Simulation summary

Calculations on Ga2TeSe [P-6m2] with DFT-LDA (remark: without LO-TO splitting) yield a top zone-centre optical mode of 299 cm⁻¹.